When ZrMoN2 (P31m) is calculated with DFT (PBEsol) (remark: doubtful: the gap is so narrow that the bands may be crossed or inverted), the theoretical lowest direct bandgap is 0.295 eV.